Crystal & Symmetry & Case & Method & Remark & ¹²⁵Te principal hyperfine coupling of smallest magnitude [MHz] & Second-largest-magnitude principal hyperfine constant of ¹²⁵Te [MHz] & Principal hyperfine constant A of ¹²⁵Te with the greatest absolute value [MHz] \\
\hline
diamond cubic Si & Fd-3m & Pt on Si's site next to Te on Si's site, charge +1, spin 1/2, about Cs symmetry, nucleus: Te with 3 Si at 2.57 Å and 1 Pt at 2.59 Å, part of the defect, 2.59 Å from the atom with the most spin & hybrid DFT (HSE06) & rough, as it's sensitive to the k-mesh; the isotropic part lacks core polarization; in a test radical the isotropic part was over 25% off the all-electron value & 103 & 107 & 125 \\